overall reaction RuCl4 (g) → Ru (s) + 2 Cl2 (g) by rev-vdW-DF2 (remark: this method missed its lab check, putting depositions too far uphill) → ΔE_rxn (electronic) 1.52 eV, ΔG at 200 °C with each gas at 1 bar 1.00 eV, ΔG at 300 °C with each gas at 1 bar 0.90 eV, ΔG at 400 °C with each gas at 1 bar 0.80 eV
F on O's site in amorphous Ga-Zn oxide (Ga:Zn = 2:1), at an O site originally bonded to Ga at 1.89 Å, Ga at 1.93 Å, Ga at 1.96 Å by DFT-r2SCAN (remark: a learned potential made the glass; not checked against measurements; one site in one model; includes a lasting rearrangement of the glass) → charge-state transition level (+/-) under the CBM -0.24 eV